With r²SCAN+rVV10 on r²SCAN geometries, we obtain for the recoil ejection of CuCl from the surface of initially clean Cu(110) surface with Cl at a coverage of 8.4 × 10¹⁴ cm⁻² (outward-normal kick to the whole CuCl group incl. shared ligands, 7 Cu-Cu, 1 Cu-Cl and 2 Cl-Cu bonds to the surface, Cu 1.82 Å below the highest atom, 0.72 nm² cell, 0 K) (remark: the same calculation in r2SCAN missed its lab check on differences between elements' cohesive energies) an unrelaxed binding energy of CuCl (cost of removal as a neutral unit, all atoms fixed) of 4.48 eV.